r²SCAN gives an O vacancy with added H near the interface of monoclinic HfO2(001) on amorphous SiO2 (1.5 Å into the monoclinic HfO2 from interface 1) (remark: one site in one model; the defect moves or rebonds away from this site; its rebonding leaves an atom further out short of a bond; not checked against measurements) a binding energy (positive if bound) relative to a free H atom (charge 0 before and after) of 2.13 eV.
HISS predicts that a Si vacancy with added H near the interface of SiO2 on 4H-SiC(11-20) (d = 2.3 Å into 4H-SiC from interface 1) (remark: one site in one model; the defect moves or rebonds away from this site; its rebonding leaves an atom further out short of a bond; the passivant doesn't stay bonded at the defect; its depth differs with its charge; not checked against measurements) has a binding energy (positive if bound) relative to a free H atom (charge +2 before and after) of 3.06 eV, a binding energy (positive if bound) relative to a free H atom (charge +1 before and after) of 3.40 eV, a binding energy (positive if bound) relative to a free H atom (Fermi level at the VBM of 4H-SiC) of 3.06 eV and a binding energy (positive if bound) relative to a free H atom (Fermi level at mid-gap of 4H-SiC) of 3.48 eV.
HISS gives N substituting for O, with H added, near the a-SiO2/a-InGaZnO4 interface (z = 3.0 Å into amorphous InGaZnO4, with z = 0 at interface 1) (remark: one site in one model; includes a wider rearrangement of the stack; an unsure charge correction; its depth differs with its charge; not checked against measurements) a binding energy (positive if bound) relative to a free H atom (charge +4 before and after) of 3.09 eV.